compound & case & functional & remark & doping-induced valence band edge shift (aligned at the host cores) [eV] & remaining spectral weight at the top of the valence band [%] & proportion of the VBM wavefunction residing on H [%] & dopant-induced CB edge shift (host-core reference) [eV] & spectral weight PKm(k) of the conduction band edge state [%] & H character of the CBM [%] \\
\hline
InGaZnO4:H (R3m) at a doping concentration of 7.7×10²⁰ cm⁻³ (1.56% of O replaced) & crystal with Ga and Zn in separate layers, periodic array of neutral dopants, site beside 1 Ga and 3 Zn, at the undoped r2SCAN lattice, no spin-orbit coupling & LAK on r²SCAN geometries & not checked against measurements & -0.055 & 86 & 0.0 & 0.096 & 95 & 1.2 \\